Crystal & Space group & System & Method & Remark & Result \\
\hline
MgCu2Te2 & R-3m, no. 166 & - & r2SCAN with the gap of HSE06, with independent particles & - & film's extinction coefficient k at 193 nm 2.29; film's refractive index n at 193 nm 2.28 \\
CdMgSi & F-43m, no. 216 & temperature: 300 & Boltzmann equation in PET-MAD, on a structure that the potential relaxed and DFT didn't & - & mean lattice thermal conductivity at 300 K by the Boltzmann equation in a learned potential 4.75 W/(m K); lattice thermal conductivity in its best direction at 300 K by the Boltzmann equation in a learned potential 4.75 W/(m K); lattice thermal conductivity in its worst direction at 300 K by the Boltzmann equation in a learned potential 4.75 W/(m K); ratio of the best direction's lattice thermal conductivity to the worst's at 300 K by the Boltzmann equation in a learned potential 1.00; mean lattice thermal conductivity with one isotope of each element at 300 K by the Boltzmann equation in a learned potential 4.82 W/(m K); mean width of the phonons, as a share of their frequency, at 300 K by the Boltzmann equation in a learned potential 2.71 % \\
MgZn2NF3 & P4/mmm & - & r2SCAN & - & shear modulus 69 GPa; Young's modulus 175 GPa \\
BeLi2GeS4 & I-42m, no. 121 & - & r2SCAN & - & magnetic moment 0.00 μB/atom \\
La2YCu2O4Se2 & I4/mmm & - & r2SCAN & - & lowest plasma frequency of any direction 0.57 eV; highest plasma frequency of any direction 2.12 eV; plasma frequency along a 2.12 eV; plasma frequency along b 2.12 eV; plasma frequency along c 0.57 eV; root-mean-square Fermi velocity 2.25 10⁵ m/s \\
IrSn4 & P3121 & - & r2SCAN & - & formation energy -0.17 eV/atom \\
ordered In1.5Ga0.5O3 & R-3, no. 148 & - & HSE06 & - & volume 12.2 Å³/atom \\
WRe & P42/mmc & - & r2SCAN & - & logarithmic mean energy of the phonons that couple 11.1 meV; London penetration depth without defects in r2SCAN 64 nm; coherence length without defects in r2SCAN 11 nm; spread of the superconducting gap over the Fermi surface in r2SCAN 27 %; product of λ and the phonons' mean square energy in r2SCAN 300 meV² \\
Ca2PtInGaAs3 & P-3m1 & - & r2SCAN+rVV10 & - & density 6.02 g/cm³; energy above competing phases 83 meV/atom; cohesive energy 4.05 eV/atom; states at Fermi level 0.26 per eV per atom \\
Mg2Sb2Te5 & P-3m1 & - & HSE06 & - & computed band gap 0.61 eV \\
InCd2Ag3 & P-3m1, no. 164 & - & r2SCAN & - & volume 19.1 Å³/atom \\
Be2PN3 & Imm2 & temperature: 300 & HSE06 & - & lattice thermal conductivity along c at 300 K by the Boltzmann equation in HSE06 148.68 W/(m K) \\
Al3Au9Sm2 & C2/c, no. 15 & (2 0 -1) facet & r2SCAN & - & surface energy 1.08 J/m2 \\
AlYLa2Te6 & Cmc21, no. 36 & temperature: 300 & Boltzmann equation in r2SCAN+rVV10 & - & mean lattice thermal conductivity at 300 K by the Boltzmann equation in r2SCAN 1.32 W/(m K); lattice thermal conductivity in its worst direction at 300 K by the Boltzmann equation in r2SCAN 1.14 W/(m K); ratio of the best direction's lattice thermal conductivity to the worst's at 300 K by the Boltzmann equation in r2SCAN 1.26; mean width of the phonons, as a share of their frequency, at 300 K by the Boltzmann equation in r2SCAN 1.39 %; share of the lattice thermal conductivity that is tunnelling between modes at 300 K by the Boltzmann equation in r2SCAN 9.37 % \\
GaIn2S4 & Fd-3m, no. 227 & spin-orbit: if heavy & anisotropic Eliashberg theory in r2SCAN & - & superconducting temperature by anisotropic Eliashberg theory in r2SCAN, with any correction for spin-orbit coupling 4.7 K \\
BaPt(CN)4 & P4/mcc & - & rev-vdW-DF2 & - & formation energy -0.21 eV/atom \\
Rh2W & Pnma, no. 62 & - & r2SCAN & - & volume 14.3 Å³/atom \\
Y2GeI2 & R-3m, no. 166 & temperature: 900, carriers: electrons, doping: 19 & r2SCAN's bands with HSE06's correction to the gap (with spin-orbit coupling) & - & computed band gap with spin-orbit coupling 0.48 eV \\
SnScS3 & R-3, no. 148 & - & r2SCAN & - & magnetic moment 0.00 μB/atom \\
beta-tungsten silicide & - & - & r2SCAN & - & lattice thermal conductivity in its best direction at 300 K by the Boltzmann equation in r2SCAN 17.89 W/(m K); rise in the lattice thermal conductivity in r2SCAN at 300 K with one isotope of each element 1.7 % \\
Al2HgS2 & P-6m2, no. 187 & - & r2SCAN+rVV10 & - & bulk modulus 29 GPa \\
BeSiSe3 & Cm, no. 8 & bands: hse06, direction: fastest, kelvin: 300, field: 100, length: 50 & ensemble Monte Carlo (on r2SCAN's valleys corrected by HSE06) & with couplings borrowed from higher states & drift velocity of electrons at 100 kV/cm 1.62 10⁷ cm/s; mean energy of electrons at 100 kV/cm 0.080 eV; mean velocity of electrons over their first 50 nm at 100 kV/cm 1.56 10⁷ cm/s; electron mobility along the field by Monte Carlo 340 cm²/(V s) \\
CuAlGe2Si4As4 & C222 & - & HSE06 & - & volume 21.3 Å³/atom \\
ThNF & R-3m & - & r2SCAN, quasi-harmonic to first order & - & mean linear thermal expansion at 300 K by r2SCAN 10.0 10⁻⁶/K; mean linear thermal expansion from 300 to 1000 K by r2SCAN 10.9 10⁻⁶/K; mean Grüneisen parameter at 300 K by r2SCAN 1.93; thermal pressure coefficient at 300 K by r2SCAN 4.25 MPa/K; thermal expansion along a at 300 K by r2SCAN 8.0 10⁻⁶/K; thermal expansion along b at 300 K by r2SCAN 8.0 10⁻⁶/K \\